Formula, Symmetry, Case, Functional, Remark, Result
MoTiC, "R3m, No. 160", -, DFT-PBEsol, doubtful: the cell is unstable against strain in DFT, elastic constant C11 350.9 GPa; elastic constant C12 112.2 GPa; elastic constant C13 165.4 GPa; elastic constant C33 313.4 GPa; elastic constant C44 -40.33 GPa
Ti6CuTe2, P-62m, "(10-10) surface, 18.3 Å film", DFT-HSE06, doubtful: it includes the strain energy of another functional's geometry, surface energy per unit area 1.5 J/m²
In5CoLa, "P4/mmm, No. 123", "Pd dopant on a Co site (Pd_Co), 1 in every 4 substituted", DFT-r2SCAN, -, lattice parameter a 4.665 Å; lattice constant c 7.644 Å; average of the 8 shortest interatomic distances from the doping site 2.808 Å; ΔV_atom/V_atom 1.441 %
TiHfW2Si2Ge6, "C2, No. 5", -, LDA (VWN), doubtful: it includes the strain energy of another functional's geometry, WTiSiGe3–WHfSiGe3 mixing energy (C2 endmembers as reference) 0.804 meV per atom
Sn2Ca5Sb, "I4/mcm, No. 140", "neutral O in an interstitial position (O_i), supercell of 32 atoms", DFT-HSE06, -, electronic density of states near the Fermi level (within about 0.4 eV) 0.193 states/eV per atom
MgTl2SnS4, I-42m, "neutral Sn vacancy, 32-atom cell, from the pure elements", DFT (LDA), doubtful: the cell's symmetry or starting geometry may have kept it from a lower structure, formation energy 5.0 eV
CoC4N2H4Cl2, -, "neutral N-on-C antisite in a sheet, 26-atom cell", r²SCAN+rVV10, doubtful, E_vac − E_VBM 5.0 eV
Nb2ZrCN2 (10-10) surface, "P-3m1, No. 164", 5.5 Å thick, DFT-PBEsol, -, surface energy per unit area 2.7 J/m²
ZrV2O7, Pa-3, "Y substituting for Zr, 1 in 4", r²SCAN+D3(BJ)-ATM, -, substitution energy 2.6 eV
AlZn4La5, "P4/mmm, No. 123", -, DFT-PBEsol, -, formation enthalpy -0.3 eV per atom
Ga3PSb2, "P3m1, No. 156", "Ge dopant on a Ga site (Ge_Ga) (next to 1 P and 3 Sb), x_Ge = 16.7%", DFT-PBEsol, -, electronic density of states near the Fermi level (within about 0.4 eV) 0.237 states/eV per atom
Fe4Pd4Ni, I4/mmm, "(001) surface, 3.6 Å film", DFT-HSE06, -, largest atomic spin magnetic moment 3.487 μ_B
GaCoMn, "I4mm, No. 107", -, DFT-PBEsol, -, formation enthalpy -0.1 eV per atom
InNiLa (10-10) surface, "P-62m, No. 189", 6.4 Å thick, DFT-r2SCAN, -, surface energy per unit area 1.1 J/m²
BiGaNi5, "P4/mmm, No. 123", "Sn dopant on a Bi site (Sn_Bi), 1 in every 4 substituted", vdW-DF2, -, electronic density of states near the Fermi level (within about 0.4 eV) 0.737 states/eV per atom
Hf5C4N, Immm, "(010) surface, 4.6 Å film", DFT-r2SCAN, -, electronic density of states near the Fermi level (within about 0.2 eV) 0.232 states/eV per atom